First-principles data

Compound, System, Functional, Remark, Result
amorphous InGaZnO4 with 6.9 OH/nm², "band of the bend of OH bonded to Ga and In (the higher in wavenumber of 2 such; one mode per cell) at the reacting site after the step O-SiH3* + H2O → O-SiH2(OH)* + H2 (earlier: SiH3(NiPr2) binds at O-H and loses NiPr2 as HNiPr2), slab model with a cell area of 1.2 nm²", DFT (PBEsol), "not checked against measurements; one small patch, and a learned potential made the glass; the product may have lower forms", IIR per cell (E ⊥ surface) 4.6 km/mol
hydroxylated (101) face of α-cristobalite SiO2 with 4.9 OH nm⁻² present as single silanols, "band of the O-H stretch of weakly hydrogen-bonded OH bonded to Si (3 modes per cell) at the reacting site after the step O-SiMe3* + WF6 → O-WF5* + SiMe3F (earlier: SiMe3(NMe2) binds at O-H and loses NMe2 as HNMe2), slab model with a cell area of 1.6 nm²", r²SCAN+rVV10, not checked against measurements; the product may have lower forms, IIR per cell (E ⊥ surface) 68 km/mol
"AlN(10-10), with one NH2 on each top Al and one H on each top N", "band of the torsion of NH2 bonded to Al (mixed with the wag of NH2 bonded to Al; one mode per cell) at the reacting site after the step N-H* + N-Hf(NH2)3* → (N)2Hf(NH2)2* + NH3 (earlier: HfCl4 binds at N-H and loses Cl as HCl, then NH3 replaces the grafted group's Cl with NH2, releasing HCl (three times)), 0.9 nm² cell", r²SCAN+rVV10, "not checked against measurements; the product may have lower forms; less sure, as it couples to atoms that were held", IIR per cell (E ⊥ surface) 7.9 km/mol
"Ru(0001), with a quarter layer of O in hcp hollows (2×2)", "band of the Ru-O stretch of O bonded to three Ru and Ti (the higher in wavenumber of 2 such; one mode per cell) at the reacting site after the step Ti(NMe2)4 → Ti(NMe2)3* + NMe2*, 1.0 nm² cell", r²SCAN+rVV10, not checked against measurements; the product may have lower forms, IIR per cell (E ⊥ surface) 0.1 km/mol
bare (111)-oriented Ir, "band of the rock of CH3 bonded to C (the 3rd highest in wavenumber of 3 such; 4 modes per cell) at the reacting site before the step ZnEt* → Zn* + Et* (earlier: ZnEt2 dissociates at its bond to Et), slab model with a cell area of 1.0 nm²", DFT (PBEsol), not checked against measurements, IIR per cell (E ⊥ surface) 1.8 km/mol
otherwise hydrogen-terminated Si(110) surface, "band of the umbrella of GeH3 bonded to Ge (one mode per cell) at the reacting site after the step GeH4(g) → GeH3* + H* (at two bonded surface atoms (bare Ge and bare Ge)), slab model with a cell area of 1.3 nm²", DFT (PBEsol), "not checked against measurements; the product may have lower forms; rough, from few k-points", "infrared band strength per cell, summed over the two in-plane axes 170 km/mol"
β-Si3N4(0001) with 6.0 NH2 and 6.0 NH per nm², "band of the Si-N stretch of NH2 bonded to Si (one mode per cell) at the reacting site before the step N-Hf(NH2)(NMe2)2* + NH3 → N-Hf(NH2)2(NMe2)* + HNMe2 (earlier: Hf(NMe2)4 binds at N-H and loses NMe2 as HNMe2, then NH3 replaces the grafted group's NMe2 with NH2, releasing HNMe2), 1.5 nm² cell", r²SCAN+rVV10, not checked against measurements, IIR per cell (E ⊥ surface) 9.8 km/mol
hydroxylated monoclinic HfO2(001) (bridging OH density 7.6 nm⁻²), "band of the antisymmetric Hf-O stretch of OH bonded to two Hf (one mode per cell) at the reacting site after the step O-H* + O-MoO2Cl* → (O)2MoO2* + HCl (earlier: MoO2Cl2 binds at O-H and loses Cl as HCl), slab model with a cell area of 1.1 nm²", DFT (PBEsol), "not checked against measurements; the product may have lower forms; less sure, as it couples to atoms that were held; rough, from few k-points", "infrared band strength per cell, summed over the two in-plane axes 190 km/mol"